We ran PET-OMAD-S (machine-learned potential) on KLaTi2O6 in Amm2 (-0.5% biaxial strain in the (001) plane) and found that its min. optical phonon freq. at Γ (imag. as negative) is 46.87 1/cm.